Calculated properties

vdW-DF2 run on GaSc₂YO in #123 (remark: doubtful: it includes the strain energy of another functional's geometry) finished: formation energy = -1.5 eV/atom
HSE12s run on Heusler GaMnCo₂ in #225 finished: magnetic moment = 2.0 μB/atom [experiment: saturation moment per atom = 1.01 μB (L21, spontaneous magnetisation at 4.2 or 5 K)]
PET-OMAD-S (machine-learned potential) run on In₇N₃As₃Sb in #44, uniaxial strain ε = -2.4% along [001] finished: volume = 23 Å³/atom
DFT-PBEsol run on VFe2Al in Fm-3m finished: volume = 11 Å³/atom
DFT-PBEsol run on SnNiPd in #131, in the CuNiSn lattice finished: magnetic moment = 0.0 μB/atom
DFT-r2SCAN run on CoRuVSi₃ in #160, biaxially strained by -1% in the (0001) plane finished: strain normal to the (0001) plane = 0.816 %
DFT-r2SCAN run on Al₆PtCuRu₄ in #12 finished: density of states within about 0.4 eV of the Fermi level = 0.188 states/eV per atom, highest zone-centre vibration of the computed cell = 373.0 cm⁻¹, energy of mixing from Ru2PtAl3 and Ru2CuAl3 in the Cmmm structure = -18.89 meV/atom
PET-MAD-S 1.6 (machine-learned potential) run on Sn₂GeSTe₂ in #156, at 2 GPa finished: volume = 27 Å³/atom
PET-OMat-S+D3(BJ) (machine-learned potential) run on ordered HgS₀.₂₅Se₀.₇₅ in #8 finished: formation energy = -0.2 eV/atom
DFT-r2SCAN run on AuNbTi in #129, at 8 GPa finished: lowest optical phonon at the zone centre (negative if imaginary) = 87.22 cm⁻¹
optB88-vdW run on FrPdH in Cmcm finished: electron effective mass = 0.51 m_e
DFT-r2SCAN run on ZnPd₂Hf₃ in #99 finished: formation energy = -0.5 eV/atom
rVV10 run on HfAg₂Br₄Cl₂ in #12 finished: hole mass (harmonic mean over directions) = 1.059 m_e, highest zone-centre vibration of the computed cell = 274.0 cm⁻¹, energy of mixing from Ag2HfCl6 and Ag2HfBr6 in the P-31m structure = -3.352 meV/atom
BEEF-vdW run on MoZr₂HfN₄ in #47 finished: formation energy = -1.3 eV/atom
DFT-r2SCAN run on Sn₅GeSi₄C₂ in #8, biaxially strained by -2% in the (001) plane finished: lowest optical phonon at the zone centre (negative if imaginary) = 59.32 cm⁻¹
DFT-r2SCAN run on SrO₂ in #33, in the CaO₂ lattice finished: highest zone-centre vibration of the computed cell = 1028 cm⁻¹